Calculated properties

Calculations on BaYAgTe$_{3}$ in P2$_{1}$/m with r2SCAN and r2SCAN+rVV10 yield an ion-clamped dielectric constant of 7.47, an ionic dielectric constant of 6.53, an optical refractive index of 2.73, a n$_{max}$ − n$_{min}$ of 0.205, a normal-incidence reflectance below the band gap of 0.215 and an electronic polarizability of 32.5 Å³ per formula unit.

Calculations on Ba2Nb2TeO10 in Pbca with HSE06 yield an ion-clamped dielectric constant of 3.64, an optical refractive index of 1.91, a n$_{max}$ − n$_{min}$ of 0.110, a normal-incidence reflectance below the band gap of 0.098 and an electronic polarizability of 25.3 Å³ per formula unit.

With r2SCAN+U and HSE06, we obtain for Sr$_{9}$Ni$_{7}$O$_{21}$ in R-3c an ion-clamped dielectric constant of 4.72, an ionic dielectric constant of 11.6, an optical refractive index of 2.17, a n$_{max}$ − n$_{min}$ of 0.358, a normal-incidence reflectance below the band gap of 0.137 and an electronic polarizability of 61.3 Å³ per formula unit.

Calculations on Ba$_{6}$TeSe$_{3}$S$_{2}$ in C2/m with HSE06 yield an ion-clamped dielectric constant of 4.67, an optical refractive index of 2.16, a n$_{max}$ − n$_{min}$ of 0.005, a normal-incidence reflectance below the band gap of 0.135 and an electronic polarizability of 56.9 Å³ per formula unit.

Calculations on tungsten dioxydifluoride in Pmc2$_{1}$ with r2SCAN and r2SCAN+rVV10 (remark: has imaginary modes) yield an ion-clamped dielectric constant of 2.64, an ionic dielectric constant of 2.96, an optical refractive index of 1.62, a n$_{max}$ − n$_{min}$ of 0.360, a normal-incidence reflectance below the band gap of 0.057 and an electronic polarizability of 8.09 Å³ per formula unit.

Calculations on FeS$_{6}$F$_{2}$ in P-1 with r2SCAN+rVV10 and HSE06 (remark: has imaginary modes) yield an ion-clamped dielectric constant of 4.31, an optical refractive index of 2.07, a n$_{max}$ − n$_{min}$ of 0.413, a normal-incidence reflectance below the band gap of 0.122, an electronic polarizability of 20.8 Å³ per formula unit and a wavenumber of the highest-lying longitudinal polar phonon of 553 cm-1.

With HSE06, we obtain for AgCrO$_{3}$F in C2/m an ion-clamped dielectric constant of 3.56, an optical refractive index of 1.89, a n$_{max}$ − n$_{min}$ of 0.281, a normal-incidence reflectance below the band gap of 0.094 and an electronic polarizability of 9.69 Å³ per formula unit.

With HSE06, we obtain for CaAg$_{2}$ZrF$_{8}$ in I-4 an ion-clamped dielectric constant of 2.49, an optical refractive index of 1.58, a n$_{max}$ − n$_{min}$ of 0.020, a normal-incidence reflectance below the band gap of 0.050 and an electronic polarizability of 13.3 Å³ per formula unit.

With r2SCAN and r2SCAN+rVV10, we obtain for MgCd$_{4}$Te$_{5}$ in I-4m2 an ion-clamped dielectric constant of 6.86, an ionic dielectric constant of 2.82, an optical refractive index of 2.62, a n$_{max}$ − n$_{min}$ of 0.018, a normal-incidence reflectance below the band gap of 0.200 and an electronic polarizability of 54.3 Å³ per formula unit.

With HSE06, we obtain for Rb2HgSnTe4 in I-42m, #121 an ion-clamped dielectric constant of 7.05, an optical refractive index of 2.65, a n$_{max}$ − n$_{min}$ of 0.532, a normal-incidence reflectance below the band gap of 0.205 and an electronic polarizability of 45.7 Å³ per formula unit.

With r2SCAN and r2SCAN+rVV10, we obtain for MgGe$_{2}$Te$_{3}$ in Immm (remark: has imaginary modes) an ion-clamped dielectric constant of 35.3, an optical refractive index of 5.94, a n$_{max}$ − n$_{min}$ of 2.137, a normal-incidence reflectance below the band gap of 0.507, an electronic polarizability of 34.6 Å³ per formula unit and a wavenumber of the highest-lying longitudinal polar phonon of 214 cm-1.

With r2SCAN and r2SCAN+rVV10, we obtain for LiBaAs in P-6m2 an ion-clamped dielectric constant of 8.09, an ionic dielectric constant of 11.4, an optical refractive index of 2.84, a n$_{max}$ − n$_{min}$ of 0.403, a normal-incidence reflectance below the band gap of 0.230 and an electronic polarizability of 13.5 Å³ per formula unit.

With HSE06, we obtain for C$_{12}$H$_{10}$Br$_{2}$FeN$_{2}$O$_{6}$ in P2$_{1}$/c an ion-clamped dielectric constant of 3.06, an optical refractive index of 1.75, a n$_{max}$ − n$_{min}$ of 0.303, a normal-incidence reflectance below the band gap of 0.074 and an electronic polarizability of 33.9 Å³ per formula unit.

Calculations on rubidium permanganate in Pnma with HSE06 yield an ion-clamped dielectric constant of 2.68, an optical refractive index of 1.64, a n$_{max}$ − n$_{min}$ of 0.013, a normal-incidence reflectance below the band gap of 0.058 and an electronic polarizability of 8.79 Å³ per formula unit.

With r2SCAN and HSE06, we obtain for Mn$_{2}$AlCr$_{3}$S$_{8}$ in R-3m an ion-clamped dielectric constant of 6.89, an ionic dielectric constant of 3.13, an optical refractive index of 2.62, a n$_{max}$ − n$_{min}$ of 0.079, a normal-incidence reflectance below the band gap of 0.201 and an electronic polarizability of 40.9 Å³ per formula unit.

With HSE06, we obtain for LuWO$_{4}$ in P2/c an ion-clamped dielectric constant of 4.60, an optical refractive index of 2.15, a n$_{max}$ − n$_{min}$ of 0.089, a normal-incidence reflectance below the band gap of 0.133 and an electronic polarizability of 9.21 Å³ per formula unit.

With r²SCAN, we obtain for IrSiSe in P2$_{1}$/c an ion-clamped dielectric constant of 14.7, an ionic dielectric constant of 3.89, an optical refractive index of 3.84, a n$_{max}$ − n$_{min}$ of 0.271, a normal-incidence reflectance below the band gap of 0.344 and an electronic polarizability of 10.2 Å³ per formula unit.

With HSE06, we obtain for AlNbO4 in Pnc2 an ion-clamped dielectric constant of 4.42, an optical refractive index of 2.10, a n$_{max}$ − n$_{min}$ of 0.128, a normal-incidence reflectance below the band gap of 0.126 and an electronic polarizability of 7.70 Å³ per formula unit.

With HSE06, we obtain for Zn2In2O5 in R3m an ion-clamped dielectric constant of 3.96, an optical refractive index of 1.99, a n$_{max}$ − n$_{min}$ of 0.037, a normal-incidence reflectance below the band gap of 0.110 and an electronic polarizability of 13.8 Å³ per formula unit. When Zn2In2O5 (phase not stated) is measured, the refractive index is 2.4 (film, approximate value).

Calculations on manganese selenogallate in I-42m with r2SCAN and PBEsol+U yield an ion-clamped dielectric constant of 7.41, an ionic dielectric constant of 2.96, an optical refractive index of 2.72, a n$_{max}$ − n$_{min}$ of 0.054, a normal-incidence reflectance below the band gap of 0.214 and an electronic polarizability of 28.4 Å³ per formula unit.

With r2SCAN+U and HSE06, we obtain for Mg$_{4}$MnO$_{5}$ in C2/m an ion-clamped dielectric constant of 3.28, an ionic dielectric constant of 8.37, an optical refractive index of 1.81, a n$_{max}$ − n$_{min}$ of 0.006, a normal-incidence reflectance below the band gap of 0.083 and an electronic polarizability of 9.94 Å³ per formula unit.

Calculations on YAlTiO$_{5}$ in Pbam with HSE06 yield an ion-clamped dielectric constant of 3.96, an optical refractive index of 1.99, a n$_{max}$ − n$_{min}$ of 0.059, a normal-incidence reflectance below the band gap of 0.110 and an electronic polarizability of 10.4 Å³ per formula unit.

Calculations on CsCu2Cl3 in Cmcm with r2SCAN and r2SCAN+rVV10 (remark: has imaginary modes) yield an ion-clamped dielectric constant of 3.30, an optical refractive index of 1.82, a n$_{max}$ − n$_{min}$ of 0.112, a normal-incidence reflectance below the band gap of 0.084, an electronic polarizability of 15.4 Å³ per formula unit and a wavenumber of the highest-lying longitudinal polar phonon of 290 cm-1.

Calculations on Y$_{2}$Cu(SO$_{4}$)$_{2}$(TeO$_{3}$)$_{2}$ in P-1 with r2SCAN and HSE06 yield an ion-clamped dielectric constant of 3.29, an ionic dielectric constant of 5.98, an optical refractive index of 1.82, a n$_{max}$ − n$_{min}$ of 0.115, a normal-incidence reflectance below the band gap of 0.084 and an electronic polarizability of 29.0 Å³ per formula unit.

With r²SCAN, we obtain for Na$_{2}$Ge$_{2}$S$_{5}$ in Cmcm an ion-clamped dielectric constant of 4.12, an ionic dielectric constant of 5.82, an optical refractive index of 2.03, a n$_{max}$ − n$_{min}$ of 0.029, a normal-incidence reflectance below the band gap of 0.116 and an electronic polarizability of 26.9 Å³ per formula unit.

With HSE06, we obtain for MgGaAlO$_{4}$ in P4$_{1}$22 an ion-clamped dielectric constant of 3.17, an optical refractive index of 1.78, a n$_{max}$ − n$_{min}$ of 0.000, a normal-incidence reflectance below the band gap of 0.079 and an electronic polarizability of 6.81 Å³ per formula unit.

Calculations on Cu$_{2}$CdSiSe$_{3}$S in Cm with HSE06 yield an ion-clamped dielectric constant of 6.89, an optical refractive index of 2.63, a n$_{max}$ − n$_{min}$ of 0.050, a normal-incidence reflectance below the band gap of 0.201 and an electronic polarizability of 27.2 Å³ per formula unit.

Calculations on Bi$_{2}$SnSe$_{4}$ in R-3m with r2SCAN and r2SCAN+rVV10 yield an ion-clamped dielectric constant of 18.9, an ionic dielectric constant of 84.0, an optical refractive index of 4.35, a n$_{max}$ − n$_{min}$ of 0.852, a normal-incidence reflectance below the band gap of 0.392 and an electronic polarizability of 40.7 Å³ per formula unit.

With HSE06, we obtain for Ba3NbO6 in P1 an ion-clamped dielectric constant of 4.17, an optical refractive index of 2.04, a n$_{max}$ − n$_{min}$ of 0.300, a normal-incidence reflectance below the band gap of 0.117 and an electronic polarizability of 21.5 Å³ per formula unit.

With HSE06, we obtain for CaMn$_{2}$O$_{6}$ in C2/m an ion-clamped dielectric constant of 7.40, an optical refractive index of 2.72, a n$_{max}$ − n$_{min}$ of 1.701, a normal-incidence reflectance below the band gap of 0.214 and an electronic polarizability of 17.2 Å³ per formula unit.

Calculations on cobalt orthotellurate in R3 with r2SCAN+U and HSE06 yield an ion-clamped dielectric constant of 4.29, an ionic dielectric constant of 7.20, an optical refractive index of 2.07, a n$_{max}$ − n$_{min}$ of 0.052, a normal-incidence reflectance below the band gap of 0.122 and an electronic polarizability of 13.5 Å³ per formula unit.

With HSE06, we obtain for SrV2O4 in Pmmn an ion-clamped dielectric constant of 4.09, an optical refractive index of 2.02, a n$_{max}$ − n$_{min}$ of 0.277, a normal-incidence reflectance below the band gap of 0.114 and an electronic polarizability of 10.9 Å³ per formula unit.